Q: What does rev-vdW-DF2 give for CP$_2$OSe$_2$ (space group P2$_1$2$_1$2$_1$)?
A: The atomic volume is 22 Å³/atom.

Q: What does B3LYP give for Pb$_2$Zn$_3$S$_2$Se$_3$ (space group Imm2)?
A: The atomic volume is 28 Å³/atom.

Q: What does PBEsol+DMFT give for Cu3Au-type Mn$_3$Ge?
A: The maximum dynamically screened moment of a d shell in the paramagnetic state is 2.826 μ_B and the largest instantaneous d-shell moment m$_{inst}$ is 3.195 μ_B.

Task: estimate the SevenNet-0 (machine-learned potential) result for Ti$_3$NbFe$_2$ (space group P4/mmm).
Answer: atomic volume 15 Å³/atom